## BP, 2D form
DFT (LDA) results
theoretical direct gap Eg,dir: 0.811 eV

## MoSSe, sheet, two layers, parallel, Se over a hollow
DFT (LDA) results
theoretical direct gap Eg,dir: 1.153 eV

## Bi₂S₃, 2D form, two monolayers in the same orientation, sulfur above sulfur
PBE+D3(BJ) results
theoretical direct gap Eg,dir: 1.091 eV

## GaS, 2D form, two monolayers in the same orientation, sulfur above gallium
HSE06@PBE results
theoretical direct gap Eg,dir: 3.112 eV

## Ge₂SbBiSe₅, 2D form, two monolayers in the same orientation, selenium above antimony
r2SCAN+rVV10 results
theoretical direct gap Eg,dir: 0.604 eV

## Sb₂SSeTe, 2D form, two monolayers in the same orientation, tellurium above selenium
PBEsol+D3(BJ) results
theoretical direct gap Eg,dir: 0.458 eV

## CdBr₂, 2D form, two monolayers in the same orientation, bromine above cadmium
DFT-HSE06 results
theoretical direct gap Eg,dir: 4.263 eV

## BiSbSeTe₂, 2D form
GLLB-SC results
theoretical direct gap Eg,dir: 1.633 eV

## GaTe, sheet, two layers, turned 180°, Te over a hollow
PBE0@PBE results
theoretical direct gap Eg,dir: 2.409 eV

## Sb₂SeTe₂, 2D form, 2L, θ = 180°, Te atop Se
HSE06@PBE results
theoretical direct gap Eg,dir: 0.739 eV

## Ga₂TeSe, 2D form, bilayer, 0° twist, Te at the hollow site
r2SCAN+D3(BJ) results
theoretical direct gap Eg,dir: 1.395 eV

## BiSbSe₂Te, 2D form
DFT (LDA) results
theoretical direct gap Eg,dir: 1.112 eV

## Ga2SeS, sheet
HSE06@PBE results
theoretical direct gap Eg,dir: 3.233 eV

## SnSe₂, 2D form, two monolayers in the same orientation, selenium above selenium
HSE06@PBE results
theoretical direct gap Eg,dir: 1.652 eV

## WSe₂, 2D form, two monolayers in the same orientation, selenium above selenium
DFT (LDA) results
theoretical direct gap Eg,dir: 1.593 eV

## SnS₂, 2D form, two monolayers in the same orientation, sulfur above sulfur
DFT-HSE06 results
theoretical direct gap Eg,dir: 2.616 eV